We ran r2SCAN on a B<sub>C</sub> center (site 1 of 3) in Si<sub>2</sub>CGe [No. 8] (doped with 16.7% boron) and found that its density of states within about 0.4 eV of the Fermi energy is 0.100 states/eV per atom. We ran PBE on a N<sub>O</sub> center (next to 2 Mg and 2 Zn) in Zn<sub>3</sub>MgO<sub>4</sub> [No. 25] (doped with 25% nitrogen) (remark: doubtful: the moment doesn't fit the electron count, so bands are partly filled on this k-mesh) and found that its M<sub>tot</sub> per cell is 0.772 Bohr magnetons and its maximum local spin moment is 0.488 Bohr magnetons. When CrTaHfN<sub>3</sub> [No. 44] is calculated with AM05, the net magnetization is 0.33 μ_B/atom. When the (010) surface of K2PdO2 [Immm] (10.5 Å film) is calculated with LDA, the valence band maximum below the vacuum level is 2.36 eV. We ran HSE06@PBE on the (11-20) surface of Cd2SeTe [P3m1] (6.7 Å film) and found that its computed E<sub>gap</sub> is 2.44 eV. When the (110) surface of rock-salt RbBr [Fm-3m] (9.7 Å film) is calculated with SevenNet-l3i5 (machine-learned potential), the surface energy σ is 0.16 J/m². When Mg2FeNiF8 [Immm] is calculated with PBEsol, the average volume per atom is 11.2 Å³/atom. We ran r2SCAN on a neutral Cu-on-Ru antisite in RuCuAl4 [R-3m] (24-atom cell) and found that its average outward breathing displacement of the defect's nearest neighbours is 0.022 Å and its largest host-atom relaxation distance is 0.033 Å. When the (11-20) surface of NaBiS2 [R-3m] (6.1 Å film) is calculated with optB88-vdW, the surface energy σ is 0.85 J/m². We ran BLYP on NiCo<sub>2</sub>Si<sub>6</sub>(100) surface [No. 71] (7.6 Å thick) (remark: doubtful: it includes the strain energy of another functional's geometry) and found that its surface energy σ is 1.01 J/m². We ran HSEsol on a neutral H vacancy in H2MnO2 [C2/m] (30-atom cell) and found that its computed HOMO-LUMO energy gap ΔE<sub>HL</sub> is 1.928 eV, its M<sub>tot</sub> per cell is 1 Bohr magnetons and its maximum local spin moment is 4.589 Bohr magnetons. When a neutral Se-on-Sn antisite in a sheet of ZrSnSe4 (36-atom cell) is calculated with HSE06 (remark: doubtful: the step to a band edge, which was taken from another method's bands, may not hold here), the valence band maximum below the vacuum level is 6.23 eV.